- CaScAgAu in P4mm: r²SCAN formation energy -0.56 eV per atom
- YNiAs2 in P4/nmm: r²SCAN formation energy -0.96 eV per atom
- Rb3Au7 in Cmmm: r²SCAN formation energy -0.31 eV per atom
- Y2PtZn16 in R3m: r²SCAN formation energy -0.35 eV per atom